Calculated properties

formula	system	method	remark	shortest C–H bond length [Å]	largest bonded C–H distance [Å]	interatomic distance between bonded C and N atoms [Å]	Δz above the uppermost heavy atom of the adsorbate-free surface [Å]
clean Al(111) surface	C atom (in C6H18HfN3; bonded to 3 H and N; one of 6 alike) of the adsorbed product of the step Hf(NMe2)4 → Hf(NMe2)3* + NMe2*, θ = 0.91 nm⁻²	r²SCAN+rVV10	the product may have lower forms	1.09	1.10	1.45	4.5